Simulation summary

formula	space group	case	theory	PBEsol phonon thermal conductivity in the c direction at 300 K from the Boltzmann transport equation [W/(m·K)]	experiment
kyanite (Al2SiO5)	P-1	temperature: 300, grain: 20	PBEsol	22.65	thermal conductivity = 14.18 W/(m K) (kyanite, 295 K)
CaGa4O7	C2/c	temperature: 300	PBEsol	7.19	-
GaGeO3	P-31m	temperature: 300	PBEsol	17.71	-
BaMg2P2	P-3m1	temperature: 300	PBEsol	4.85	-